Calculated properties

Q: What does rev-vdW-DF2 give for Rh(acac)3 on Rh(111) precovered with 15.9 × 10¹⁴ Zn atoms/cm² (1.57 nm² cell, acac: acetylacetonate) (remark: this method missed its lab check on clean surfaces; it binds differently on the clean surface)?
A: The E$_{ads}$ − E$_{ads}$(clean surface), positive if weaker is 1.94 eV.